1. the aqueous oxidation of the Si-H bond of Si(GeH3)(SiH3)(OH)-H (a cluster model of SiGe) by H2O2, 3 further explicit waters, etchant at 1 mol/L, multistep oxidation: r2SCAN-D4/SMD//B3LYP-D4 (remark: this method missed its lab check) Gibbs energy of the reactant complex relative to the separated reactants (25 °C) 16.6 kJ/mol, Gibbs energy of the intermediate relative to the separated reactants (adduct, 25 °C) 60.6 kJ/mol, Gibbs energy of the second transition state relative to the separated reactants (H-O forms, Si-H breaks, O-O breaks and H transfer, 25 °C) 70.3 kJ/mol, Gibbs energy of the product complex relative to the separated reactants (25 °C) -421.6 kJ/mol
2. Hf(OiPr)4 adsorbed on α-cristobalite SiO2(101) with 2.4 OSiMe3 and 2.4 OH per nm², non-dissociative adsorption, θ = 0.61 nm⁻²: r2SCAN+rVV10 (remark: one of several forms of this termination) shortest nonbonded distance from adsorbate Hf to surface H 3.08 Å, largest change in Hf-O bond length on adsorption 0.024 Å
3. HfCl4 on substrate-free monolayer h-BN, non-dissociative adsorption, θ = 0.74 nm⁻²: rev-vdW-DF2//r2SCAN+rVV10 (remark: not checked against measurements) adsorption energy (negative if bound) -0.38 eV
4. gaseous OsF4⁺, quartet, cation of: osmium tetrafluoride: ωB97X-D3(BJ) (remark: a ground state's spin is unsure) zero-point energy 0.260 eV, lowest harmonic wavenumber 76 cm-1, highest harmonic wavenumber 814 cm-1
5. gaseous OPh⁻, singlet, anion of: phenoxyl radical: ωB97X-D3(BJ) Hirshfeld charge on the O atom -0.46 e, Hirshfeld charge on the C atom that bears no H 0.00 e, least positive Hirshfeld charge on one CH group -0.15 e, most positive Hirshfeld charge on one CH group -0.08 e
6. reaction Rh(acac)(cod)* → Rh(cyclo[CH2CH2CHCHCH2CHCHCH])(acac)* + H* on Rh(211), acac: acetylacetonate, cod: 1,5-cyclooctadiene: harmonic transition-state theory on RPBE//rev-vdW-DF2 log10 of the forward rate constant in s⁻¹ (200 °C) 1.9, log10 of the forward rate constant in s⁻¹ (300 °C) 3.9, log10 of the forward rate constant in s⁻¹ (400 °C) 5.3, log10 of the backward rate constant in s⁻¹ (300 °C, per site at unit coverages) -8.3, log10 of the reaction probability per collision from the gas (300 °C) -16.4
7. CCH2CHCCCH2CHC(ads) → CCHCH2CCCHCHC(ads) + H(ads) on the Ir(111) surface: optB88-vdW//rev-vdW-DF2 (remark: not checked against measurements) reaction energy (each species adsorbed separately) -0.25 eV
8. cleavage of the Ti-N bond by aqueous F⁻ in the Ti(OH)3-NHTi(OH)3 cluster model of an oxidized Ti nitride surface, 1 M etchant, 3 more waters treated explicitly, bond from the metal to the incoming group forms first: ωB97M-V/C-PCM//B3LYP-D4 (remark: this method missed its lab check; the metal has fewer neighbors than in many solids, so may react far more easily than its film; the metal may hold too few waters; ωB97M-V's barriers on metals are below measured ones; forms with a further bridge, which can be much lower, were left out) Gibbs energy barrier at 25 °C (largest rise from the reactants or any minimum reached first) 6.5 kJ/mol, log10 of the Eyring rate per bond in s⁻¹ (25 °C, 1 mol/L of etchant) 11.6